DFT results

The (111) surface of HoCu4In (F-43m) (ending in 3 Cu over Ho) was studied in DFT (r2SCAN), where its work function φ equals 4.92 eV. Migration of the In<sub>Be</sub>–V<sub>Be</sub> pair in BeO (wurtzite, 1- charge state) was studied in DFT (r2SCAN) (remark: this method missed its lab check), where its energy barrier for diffusion within the (0 0 1) plane equals 2.14 eV. Hf vacancy in HfZr3O8 (P1) was studied in r²SCAN with HSE06 band edges (remark: further charges may be stable), where its double donor level (+2/+1) above E<sub>v</sub> equals 0.55 eV, its double donor level (+2/+1) below E<sub>c</sub> equals 4.99 eV, its donor level (+1/0) above E<sub>v</sub> equals 0.96 eV, its donor level (+1/0) below E<sub>c</sub> equals 4.58 eV, its acceptor level (0/-1) above E<sub>v</sub> equals 1.54 eV and its acceptor level (0/-1) below E<sub>c</sub> equals 4.00 eV. Within DFT (r2SCAN), the (10-11) C14 Laves phase Fe<sub>2</sub>Ta surface (top layer 2 Fe, then Fe and, on the other side, top layer Ta, then TaFe) is found to have a mean specific surface energy of 3.00 J m-2 and an azimuthally averaged mean surface stress (tensile > 0) of 1.9 N/m. Within r²SCAN with HSE06 band edges, substitutional lithium on the calcium site (Li<sub>Ca</sub>) in titanite (CaO<sub>5</sub>SiTi) (C2/c, #15) (in the growth that favours it most) is found to have an E<sub>form</sub> at the VBM (q = +2) of 0.27 eV, an E<sub>form</sub> at the VBM (q = 0) of 1.94 eV and an E<sub>form</sub> at the VBM (q = -1) of 3.08 eV. Substitutional oxygen on the phosphorus site (O<sub>P</sub>) in CdGe<sub>2</sub>P<sub>4</sub>Zn (I-4, #82) was studied in r²SCAN with HSE06 band edges, where its 300 K emission peak width (FWHM) for capture of a VBM hole by the -1 charge state equals 0.29 eV. Within DFT (r2SCAN), a random alloy of Nb3Te0.75Au0.25 (Pm-3n) is found to have a formation enthalpy of -0.21 eV per atom. Substitutional tungsten on the niobium site (W<sub>Nb</sub>) in LuNbO<sub>4</sub> (P2/c, #13) was studied in DD-RSH-CAM (remark: further charges may be stable), where its donor level (+1/0) above E<sub>v</sub> equals 4.03 eV and its donor level (+1/0) below E<sub>c</sub> equals 1.99 eV. A vacancy of In next to a vacancy of O in bixbyite In2O3 (Ia-3) was studied in PBE0, where its complex binding energy (V<sub>In</sub><sup>-3</sup> + V<sub>O</sub><sup>+2</sup> -> (V<sub>In</sub>-V<sub>O</sub>)<sup>-1</sup>, positive = bound) equals 3.12 eV. Mn in dilute solid solution in Bi<sub>3</sub>Se<sub>4</sub> (R-3m, #166) was studied in r²SCAN+rVV10 (remark: it replaces Bi), where its enthalpy of dissolution per solute atom at saturation equals -0.11 eV, its solute-induced volume change equals -16.6 Å³ per solute atom and its magnetic moment m of the solute equals 4.5 Bohr magnetons. Substitutional nitrogen on the selenium site (N<sub>Se</sub>) in BCuSSe (Cc, #9) (in the growth that favours it most) was studied in r²SCAN with HSE06 band edges, where its E<sub>form</sub> at the VBM (q = 0) equals 3.27 eV and its E<sub>form</sub> at the VBM (q = -1) equals 3.34 eV. Within hybrid DFT (HSE06), AgAlP2S6 (C2) is found to have a calculated E<sub>g</sub> (1L) of 3.18 eV. Within r²SCAN+U, Bi3FeO6 (Cmc21) is found to have a formation enthalpy of -1.39 eV per atom. Within r²SCAN+rVV10, Ga in dilute solid solution in stannite Cu<sub>2</sub>GeTe<sub>4</sub>Zn (remark: it replaces Ge) is found to have an enthalpy of dissolution per solute atom at saturation of -0.05 eV and a solute-induced volume change of -2.8 Å³ per solute atom. CdMgP<sub>4</sub>Si<sub>2</sub> (I-4, #82) was studied in r²SCAN with HSE06 band edges, where its p-type Fermi-level pinning energy relative to the valence band maximum equals 0.23 eV and its n-type Fermi-level limit below the conduction band edge equals -0.20 eV. Within r²SCAN with HSE06 band edges, substitutional samarium on the dysprosium site (Sm<sub>Dy</sub>) in Dy<sub>2</sub>OS<sub>2</sub> (Pnma, #62) (site 4c at 0.04 0.25 0.21, in the growth that favours it most) is found to have a formation energy with the Fermi level at midgap of 0.14 eV.